First-principles data

Q: What does DFT (r2SCAN) give for Sc3Zn2Zr (P4/mmm)?
A: The formation energy per atom is -0.3 eV atom⁻¹.

Task: estimate the DFT (r2SCAN) result for Ho2LiO4Rb (Cmcm).
Answer: formation energy per atom -3.1 eV atom⁻¹

Task: estimate the DFT (r2SCAN) result for As3Ir4La2P (P-4m2).
Answer: formation energy per atom -1.0 eV atom⁻¹

Q: What does r2SCAN+rVV10 give for potassium bicarbonate (KHCO3) (P2_1/c)?
A: The formation energy per atom is -1.7 eV atom⁻¹.
Measurements on it find a formation enthalpy of -963 kJ/mol (298 K).

Q: What does DFT (r2SCAN) give for Zr8O2N (P-3m1)?
A: The formation energy per atom is -1.4 eV atom⁻¹.

Task: estimate the r2SCAN+rVV10 result for LaNa3Te6Y2 (C2/m).
Answer: formation energy per atom -1.6 eV atom⁻¹

Q: What does r2SCAN+rVV10 give for EuP2S7Tl2 (P-1)?
A: The formation energy per atom is -0.8 eV atom⁻¹.

Q: What does DFT (r2SCAN) give for CaPbPd (P-62m)?
A: The formation energy per atom is -0.7 eV atom⁻¹.

Q: What does DFT (r2SCAN) give for Al2Pd5Pu (I4/mmm)?
A: The formation energy per atom is -0.9 eV atom⁻¹.

Q: What does DFT (r2SCAN) give for Ba3Ni2Zn (Pnma)?
A: The formation energy per atom is 0.0 eV atom⁻¹.

Task: estimate the DFT (r2SCAN) result for CeErN4Sm2 (P2/m).
Answer: formation energy per atom -1.8 eV atom⁻¹

Q: What does DFT (r2SCAN) give for BiCrS2 (R-3m)?
A: The formation energy per atom is -0.8 eV atom⁻¹.

Q: What does DFT (r2SCAN) give for AlPd2Ta (P4/mmm)?
A: The formation energy per atom is -0.6 eV atom⁻¹.

Task: estimate the DFT (r2SCAN) result for Cu9Ga2Sc3 (Immm).
Answer: formation energy per atom -0.2 eV atom⁻¹

Task: estimate the DFT (r2SCAN) result for Al12BaIr6 (R-3m).
Answer: formation energy per atom -0.8 eV atom⁻¹

Task: estimate the DFT (r2SCAN) result for O6OsPuRb (Imma).
Answer: formation energy per atom -2.0 eV atom⁻¹

Task: estimate the DFT (r2SCAN) result for Co3Pd3Pt2 (Cmmm).
Answer: formation energy per atom -0.1 eV atom⁻¹

Q: What does r2SCAN+U+rVV10 give for CaCl6FeTl2 (P2_1/c)?
A: The formation energy per atom is -1.7 eV atom⁻¹.

Q: What does DFT (r2SCAN) give for AlGeSc (Cmcm)?
A: The formation energy per atom is -0.6 eV atom⁻¹.

Q: What does r2SCAN+U+rVV10 give for Cl6CoKSc (C2)?
A: The formation energy per atom is -1.9 eV atom⁻¹.

Q: What does r2SCAN+U give for CuF6Mg2 (Cmce)?
A: The formation energy per atom is -3.1 eV atom⁻¹.

Q: What does DFT (r2SCAN) give for AuGaLaY (F-43m)?
A: The formation energy per atom is -0.7 eV atom⁻¹.

Q: What does DFT (r2SCAN) give for Cu2Ge3Sr3 (Cmcm)?
A: The formation energy per atom is -0.5 eV atom⁻¹.

Q: What does r2SCAN+U give for Cl8NpRbZn2 (R-3)?
A: The formation energy per atom is -1.8 eV atom⁻¹.